| compound | case | theory | remark | ΔE<sub>TS</sub> relative to the clean surface (gas-phase reference for both) [eV] |
|---|---|---|---|---|
| SiH<sub>2</sub>I<sub>2</sub>* → SiHI<sub>2</sub>* + H* on Si-terminated NiSi<sub>2</sub>(111) with 15.6 Si/nm² preadsorbed | A = 1.15 nm² | optB88-vdW//rev-vdW-DF2 | the same calculation in rev-vdW-DF2 missed its lab check on clean surfaces' barriers; a lower path, on which other bonds change too, may exist; only an estimate, as no saddle converged; it binds differently on the clean surface | -0.08 |